Computed values

Q: What does r2SCAN on HSE06 geometries give for the B_i defect in 4H-SiC [P63mc] (4H polytype, charge +2, spin 1/2, about C3v symmetry, nucleus: Si with 4 C at 1.88 to 1.91 Å, 3.93 Å from the atom with the most spin, mean of 3 alike)?
A: The atomic spin population (Voronoi partitioning) is 0.004 electrons.

Task: estimate the PBEsol on HSE06 geometries result for O_i–H_i in quartz (SiO2) [P3221] (charge 0, spin 1/2, about C1 symmetry, nucleus: Si with 4 O at 1.59 to 1.63 Å, 3.14 Å from the atom with the most spin).
Answer: atomic spin population (Voronoi partitioning) 0.002 electrons

Q: What does PBEsol on HSE06 geometries give for N_Si–Au_Si in Si (charge 0, spin 1, about C3v symmetry, nucleus: Si with 4 Si at 2.34 to 2.36 Å, 3.84 Å from the atom with the most spin, mean of 6 alike) (remark: the ground state is unsure)?
A: The atomic spin population (Voronoi partitioning) is 0.045 electrons.

Q: What does HSE06 hybrid DFT give for H_i–C_N in beta-Si3N4 (charge -1, spin 1/2, on the N site with 3 Si at a mean 1.74 Å, about Cs symmetry, nucleus: Si with 4 N at 1.71 to 1.73 Å, 3.11 Å from the atom with the most spin, mean of 2 alike) (remark: this charge is never the stable one)?
A: The atomic spin population (Voronoi partitioning) is 0.023 electrons, the atomic s spin population ρs (PAW sphere) is 0.009 electrons, the p-projected spin magnetization within the atom's PAW sphere is 0.011 electrons and the d-orbital spin population in the atom's PAW sphere is 0.001 electrons.